TlNbO4 (space group P2/c) by HSE => calculated VBM–CBM gap 3.6 eV
triclinic CaTa2B4O12 (space group P-1) by r²SCAN => calculated VBM–CBM gap 4.5 eV
K4GeSi2Te6 (space group C2) by DD-r2SCANH with spin-orbit coupling => calculated VBM–CBM gap 2.5 eV
rhombohedral barium hexafluorohafnate (BaHfF6) (space group R-3) by HSE => calculated VBM–CBM gap 9.7 eV